α-cristobalite SiO2(101) with 4.9 single silanols per nm², band of the Hf-N stretch of N bonded to two C and Hf (mixed with the skeletal bend at N bonded to two C and Hf; rock of CH3 bonded to N; 2 modes per cell) at the reacting site after the step Ge-O-H* + Hf(NMe2)4 → Ge-O-Hf(NMe2)3* + HNMe2 (earlier: GeCl4 binds at O-H and loses Cl as HCl, then H2O replaces the grafted group's Cl with OH, releasing HCl (three times)), 1.6 nm² cell by r2SCAN+rVV10 (remark: such values missed their lab check in r2SCAN+rVV10; the product may have lower forms) → minimum harmonic wavenumber among the band's modes 513 cm⁻¹, harmonic vibrational frequency of the band's highest mode 532 cm⁻¹, vibrational wavenumber (harmonic, probing field normal to the surface) 518 cm⁻¹, infrared absorption wavenumber (harmonic approx., in-plane field) 526 cm⁻¹